First-principles data

HSE06 run on Rh2ZrSc (P4/mmm), tungsten replacing scandium, 1 of 8 replaced finished: density of states within about 0.4 eV of the Fermi energy = 0.449 states/eV per atom
PBEsol run on UCuSb (P63/mmc), Zr substituting for U, 1 in 12 finished: energy of substitution = -0.6 eV
r²SCAN+rVV10 run on MnBa2O3 (C2/c), strontium replacing barium (site 2 of 2), 1 of 8 replaced (remark: not the ground state) finished: net magnetic moment of the simulation cell (spin only) = 20 μ_B, largest atomic spin magnetic moment = 4.016 μ_B
r2SCAN run on La2IrAgZn (P-1), neutral Zn-on-La antisite (3-fold site), 30-atom cell finished: density of states within about 0.4 eV of the Fermi energy = 0.611 states/eV per atom
MS0 run on AuPdCa2 (010) surface (P21/m), 6.7 Å thick layer (remark: doubtful: it includes the strain energy of another functional's geometry) finished: surface energy per unit area = 0.9 J m-2
r2SCAN run on Ge3Si2C (11-20) surface (P3m1), 5.5 Å thick layer finished: workfunction = 4.8 eV
r2SCAN run on Al3ZnBa, film, in (100) orientation,, about 13 Å thick, with gallium in place of the outermost zinc finished: density of states within about 0.2 eV of the Fermi energy = 0.390 states/eV per atom
r2SCAN run on Sn2CuPdLa (010) surface (P21/m), 6.7 Å thick layer finished: average nearest-neighbor distance = 2.739 Å, slab thickness between the outermost nuclei = 4.895 Å, shortest interatomic distance = 2.548 Å
LDA run on HfY5P6 (010) surface (C2/m), 11.7 Å thick layer finished: density of states within about 0.2 eV of the Fermi energy = 0.238 states/eV per atom
PBEsol run on Ca4Po3Te (Pm-3m) finished: electron effective mass = 0.33 m_e
PET-OMat-S (machine-learned potential) run on VTaSi (Pnma) finished: lowest optical phonon frequency at Γ (imaginary shown as negative) = 104.3 1/cm
HSE06 run on HfTe3 (P21/m), tin replacing hafnium, 25% Sn substitution finished: density of states within about 0.4 eV of the Fermi energy = 0.367 states/eV per atom
HSE06 run on RhCaN (110) surface (P4/mmm), 10.1 Å thick layer finished: workfunction = 3.4 eV
mBEEF run on AlNi2Mg (Fm-3m) (remark: doubtful: it includes the strain energy of another functional's geometry) finished: enthalpy of formation = -0.5 eV/atom
r²SCAN+D4 run on CsO3Br (R3m) finished: enthalpy of formation = -0.8 eV/atom [experimental value: formation enthalpy = -89.82 kcal/mol (298 K)]
vdW-DF-C09 run on PtPd2CoSe6 (R-3) finished: density of states within about 0.4 eV of the Fermi energy = 0.606 states/eV per atom, mixing enthalpy with respect to R-3 CoPd3Se6 and R-3 CoPt3Se6 = 14.97 meV atom⁻¹
optB88-vdW+U run on cubic Laves phase Ni2Gd finished: density of states within about 0.4 eV of the Fermi energy = 0.626 states/eV per atom, near-E_F spin polarization = 12.51 %, largest atomic spin magnetic moment = 6.948 μ_B
OFR2 run on AgPt2Mg6 (P-3m1) finished: density of states within about 0.2 eV of the Fermi energy = 0.355 states/eV per atom
PBEsol run on Sn4AgIr3Sr2 (P-4m2), neutral tin vacancy (site 2 of 3), relative to the pure elements, supercell of 30 atoms finished: E_form = 3.0 eV
mBEEF run on Ru3NbGe2 (101) surface (P4/mmm), 5.7 Å thick layer (remark: doubtful: it includes the strain energy of another functional's geometry) finished: surface energy per unit area = 2.0 J m-2
r2SCAN run on Rh5Sn (C2/m), (010) surface, 7.8 Å film finished: workfunction = 5.0 eV
HISS run on BiCo3La3 (0001) surface (P63/m), 10.6 Å thick layer finished: workfunction = 2.7 eV
PET-MAD-S 1.6+D3(BJ) (machine-learned potential) run on HfFr4Te4 (I-42m) finished: lowest optical phonon frequency at Γ (imaginary shown as negative) = 24.55 1/cm
HSE06 run on SnTa2 (100) surface (I4/mmm), 8.8 Å thick layer finished: workfunction = 4.0 eV
MACE-MPA-0 (machine-learned potential) run on CuNiCoTi (Pmmm), gold replacing nickel, 1 of 8 replaced finished: energy of substitution = 0.8 eV
Hartree-Fock run on SrTe2 (Pnma) finished: calculated largest E_g near the Fermi energy = 5.098 eV, calculated occupied-unoccupied gap = 5.098 eV
r2SCAN run on ordered In0.8Ga0.2P0.8Sb0.2 (100) surface (Imm2), 8.4 Å thick layer finished: E_vac − E_CBM = 3.9 eV
r2SCAN run on K2Pb2AsSb (P3m1), (11-20) surface, 4.4 Å film finished: calculated smallest valence-to-conduction band gap at the same k-point = 0.870 eV
HISS run on Lu5Ir2 (C2/c), (001) surface, 7.0 Å film finished: calculated band gap = 0.0 eV
vdW-DF2 run on Al8Ni2Pt3AgIr2 (Amm2) finished: density of states within about 0.4 eV of the Fermi energy = 0.334 states/eV per atom
r2SCAN run on Ti4InGeN2 (P-6m2), (11-20) surface, 7.6 Å film finished: workfunction = 3.5 eV
HSE03 run on TiHf5NbC7 (Cm), neutral Hf vacancy (site 5 of 5), 42-atom cell finished: density of states within about 0.4 eV of the Fermi energy = 0.294 states/eV per atom